Computed values

With optB86b-vdW, we obtain for a neutral Ti antisite on the Al site (Ti_{Al}) (next to 8 Al, 2 Ti and 2 W) in TiNb2WAl12 (#35) (supercell size: 48 atoms) an electronic DOS in a window of about ±0.4 eV centered on the Fermi energy of 0.284 states/eV per atom.
Calculations on a neutral P vacancy (site 3 of 3) in In5P3AsSb (Cm) (30-atom cell, from the pure elements) with PBEsol yield a formation energy E_f of 2.4 eV.
With r2SCAN, we obtain for the neutral O interstitial (O_{i}) in Y2Pt8P (#8) (33-atom supercell, elemental reference states) a formation energy E_f of -1.6 eV.
With PBEsol, we obtain for LuAlO3(001) surface (#62) (10.2-Å-thick slab) a γ_surf of 1.8 J m-2.
With PBEsol, we obtain for the (100) surface of Fe3Al (I4/mmm) (10.0 Å film) an electronic DOS in a window of about ±0.2 eV centered on the Fermi energy of 0.963 states/eV per atom, a spin polarization near the Fermi level of -38.16 % and a largest single-site spin moment (m_max) of 2.516 Bohr magnetons.
Calculations on the (110) surface of NbW2Ge2Si4 (I4mm) (4.6 Å film) with HSE06 yield a work function φ of 4.5 eV.
Calculations on Pd substituting for Co (next to 3 Co and 5 Ni) in Y2Co5Ni5 (Pmmm) (1 in 10) with r2SCAN yield an electronic DOS in a window of about ±0.4 eV centered on the Fermi energy of 0.818 states/eV per atom, a spin polarization near the Fermi level of -61.93 %, a net magnetic moment of the simulation cell (spin only) of 19.24 Bohr magnetons and a largest single-site spin moment (m_max) of 1.947 Bohr magnetons.
Calculations on U2Co2Sn(100) surface (#127) (7.2-Å-thick slab) with LDA yield an electronic DOS in a window of about ±0.2 eV centered on the Fermi energy of 2.218 states/eV per atom, a spin polarization near the Fermi level of 40.85 % and a largest single-site spin moment (m_max) of 2.096 Bohr magnetons.
Calculations on a neutral Tl-on-Rb antisite in RbTlS (R3m) (36-atom cell) with HSE06 yield a theoretical widest DOS gap near the Fermi level EF of 2.111 eV and a theoretical energy separation between the highest filled and lowest empty states of 2.111 eV.
With SevenNet-0 (machine-learned potential), we obtain for Hf6CuZn5 (#71) a volume per atom of 18 Å³ per atom.
With PET-OMat-S (machine-learned potential), we obtain for IrRhPd (#164) a minimum optical phonon frequency ω_min at the Γ point (imaginary modes negative) of 53.96 1/cm.
With rVV10, we obtain for a neutral Re-on-Se antisite in Re2SeTe3 (P-1) (36-atom cell) (remark: doubtful: the moment doesn't fit the electron count, so bands are partly filled on this k-mesh) a net magnetic moment of the simulation cell (spin only) of 1.166 Bohr magnetons and a largest single-site spin moment (m_max) of 0.812 Bohr magnetons.